Ag5As (No. 65) by DFT (r2SCAN) → interband ε2 (0.5 eV) 56, interband ε2 (0.75 eV) 47, interband ε2 (1 eV) 32, interband ε2 (1.25 eV) 29, interband ε2 (1.5 eV) 24, interband ε2 (2 eV) 14
Ru2HfGe (No. 225) by DFT (r2SCAN) → interband ε2 (0.5 eV) 7.2, interband ε2 (0.75 eV) 6.6, interband ε2 (1 eV) 6.3, interband ε2 (1.25 eV) 8.0, interband ε2 (1.5 eV) 17, interband ε2 (2 eV) 20
Mg2Ir2Al (No. 127) by DFT (r2SCAN) → interband ε2 (0.5 eV) 0.09, interband ε2 (0.75 eV) 1.7, interband ε2 (1 eV) 6.4, interband ε2 (1.25 eV) 7.4, interband ε2 (1.5 eV) 7.7, interband ε2 (2 eV) 19
LaCrGe3 (P63/mmc) by DFT (r2SCAN) → interband ε2 (3 eV) 21, interband ε2 (5 eV) 11
Mg2Ag5Au5 (C2/m) by DFT (r2SCAN) → interband ε2 (0.5 eV) 133, interband ε2 (0.75 eV) 60, interband ε2 (1 eV) 25, interband ε2 (1.25 eV) 13, interband ε2 (1.5 eV) 7.7, interband ε2 (2 eV) 4.1
Y5AuSe4 (No. 87) by DFT (r2SCAN) → interband ε2 (3 eV) 4.5, interband ε2 (5 eV) 5.7
V12MoGe3 (No. 47) by DFT (r2SCAN) → interband ε2 (3 eV) 21, interband ε2 (5 eV) 10
VRh2Pt (No. 40) by DFT (r2SCAN) → interband ε2 (3 eV) 25, interband ε2 (5 eV) 8.0
SmRuGe (No. 129) by DFT (r2SCAN) → interband ε2 (0.5 eV) 48, interband ε2 (0.75 eV) 24, interband ε2 (1 eV) 23, interband ε2 (1.25 eV) 21, interband ε2 (1.5 eV) 18, interband ε2 (2 eV) 14
TiCoIrPt (No. 47) by DFT (r2SCAN) → interband ε2 (0.5 eV) 40, interband ε2 (0.75 eV) 33, interband ε2 (1 eV) 39, interband ε2 (1.25 eV) 32, interband ε2 (1.5 eV) 28, interband ε2 (2 eV) 37
YCu3O4 (No. 223) by r2SCAN+U → interband ε2 (3 eV) 3.0, interband ε2 (5 eV) 4.6
FeRh5Pd2 (No. 139) by DFT (r2SCAN) → interband ε2 (0.5 eV) 215, interband ε2 (0.75 eV) 114, interband ε2 (1 eV) 78, interband ε2 (1.25 eV) 56, interband ε2 (1.5 eV) 45, interband ε2 (2 eV) 29
SrMg5Au3 (Cmcm) by DFT (r2SCAN) → interband ε2 (3 eV) 5.2, interband ε2 (5 eV) 3.6
Sc8P4Se3 (No. 12) by DFT (r2SCAN) → interband ε2 (3 eV) 9.0, interband ε2 (5 eV) 7.4
Cs2ScU3O12 (No. 166) by DFT (r2SCAN) → interband ε2 (0.5 eV) 1.9, interband ε2 (0.75 eV) 1.0, interband ε2 (1 eV) 0.44, interband ε2 (1.25 eV) 0.30, interband ε2 (1.5 eV) 0.41, interband ε2 (2 eV) 0.63
Cr3AlC2 (No. 194) by DFT (r2SCAN) → interband ε2 (3 eV) 14, interband ε2 (5 eV) 11
Mg2ZrNi (No. 99) by DFT (r2SCAN) → interband ε2 (0.5 eV) 50, interband ε2 (0.75 eV) 34, interband ε2 (1 eV) 41, interband ε2 (1.25 eV) 21, interband ε2 (1.5 eV) 16, interband ε2 (2 eV) 15
SrCuSi2 (No. 11) by DFT (r2SCAN) → interband ε2 (3 eV) 14, interband ε2 (5 eV) 7.8
Pt3Ag5 (No. 12) by DFT (r2SCAN) → interband ε2 (3 eV) 8.4, interband ε2 (5 eV) 4.7
ScZn12 (No. 139) by DFT (r2SCAN) → interband ε2 (0.5 eV) 62, interband ε2 (0.75 eV) 57, interband ε2 (1 eV) 48, interband ε2 (1.25 eV) 30, interband ε2 (1.5 eV) 28, interband ε2 (2 eV) 33
BaNiIrP2 (I-4m2) by DFT (r2SCAN) → interband ε2 (3 eV) 9.1, interband ε2 (5 eV) 6.2
MgZn5Ga6 (No. 10) by DFT (r2SCAN) → interband ε2 (3 eV) 6.6, interband ε2 (5 eV) 1.4
ZrAuZn (P-6m2) by DFT (r2SCAN) → interband ε2 (3 eV) 11, interband ε2 (5 eV) 6.9
CaTi2Pd9 (No. 123) by DFT (r2SCAN) → interband ε2 (0.5 eV) 39, interband ε2 (0.75 eV) 15, interband ε2 (1 eV) 16, interband ε2 (1.25 eV) 29, interband ε2 (1.5 eV) 46, interband ε2 (2 eV) 36
Hf3PdZn2 (No. 99) by DFT (r2SCAN) → interband ε2 (3 eV) 17, interband ε2 (5 eV) 8.2
MgPdAgAl (No. 216) by DFT (r2SCAN) → interband ε2 (3 eV) 13, interband ε2 (5 eV) 5.0
ZrFe2SiP (I4mm) by DFT (r2SCAN) → interband ε2 (0.5 eV) 55, interband ε2 (0.75 eV) 40, interband ε2 (1 eV) 31, interband ε2 (1.25 eV) 24, interband ε2 (1.5 eV) 21, interband ε2 (2 eV) 13
Rh3PtB2 (No. 6) by DFT (r2SCAN) → interband ε2 (3 eV) 12, interband ε2 (5 eV) 10
Sr2ZnGa (No. 225) by DFT (r2SCAN) → interband ε2 (0.5 eV) 29, interband ε2 (0.75 eV) 29, interband ε2 (1 eV) 18, interband ε2 (1.25 eV) 18, interband ε2 (1.5 eV) 16, interband ε2 (2 eV) 14
Ti6IrZn (No. 200) by DFT (r2SCAN) → interband ε2 (3 eV) 12, interband ε2 (5 eV) 9.4
Sc2AgSn3 (No. 15) by DFT (r2SCAN) → interband ε2 (3 eV) 16, interband ε2 (5 eV) 7.5
SrIrIn5 (P4/mmm) by DFT (r2SCAN) → interband ε2 (0.5 eV) 28, interband ε2 (0.75 eV) 29, interband ε2 (1 eV) 36, interband ε2 (1.25 eV) 40, interband ε2 (1.5 eV) 34, interband ε2 (2 eV) 22